Q: What does r2SCAN + transition-state theory give for interstitial H in amorphous In-Sn-Zn oxide (In:Sn:Zn = 1:1:1) (mean over samples) (remark: a learned potential made the glass; the activation energy is too high, to judge by measurements on In-Ga-Zn oxides)?
A: The Ea of defect diffusion in charge state +1, 100–400 °C is 1.23 eV.

Task: estimate the HSE06 (relaxed in HSE06) + transition-state theory with r2SCAN prefactors result for hydrogen interstitial (H_i) in a-In-W-Zn-O with In:W:Zn = 3:1:2 (N = 155 atoms, sample 1) (remark: a learned potential made the glass; the activation energy is too high, to judge by measurements on In-Ga-Zn oxides).
Answer: Ea of defect diffusion in charge state +1, 100–400 °C 1.00 eV and log10 of the Arrhenius prefactor of the diffusivity in cm²/s for charge +1 between 100 and 400 °C -1.9

Q: What does DD-PBE0 + transition-state theory with r2SCAN prefactors give for interstitial H in amorphous In-Ga-Zn oxide (In:Ga:Zn = 1:2:1) (171-atom sample no. 6) (remark: a learned potential made the glass; the activation energy is too high, to judge by measurements)?
A: The Ea of defect diffusion in charge state +1, 100–400 °C is 0.85 eV and the log10 of the Arrhenius prefactor of the diffusivity in cm²/s for charge +1 between 100 and 400 °C is -2.7.

Task: estimate the r2SCAN + transition-state theory result for interstitial H in amorphous In-Al-Zn oxide (In:Al:Zn = 3:1:2) (154-atom sample no. 1) (remark: a learned potential made the glass; the activation energy is too high, to judge by measurements on In-Ga-Zn oxides).
Answer: Ea of defect diffusion in charge state +1, 100–400 °C 1.27 eV and log10 of the Arrhenius prefactor of the diffusivity in cm²/s for charge +1 between 100 and 400 °C -1.3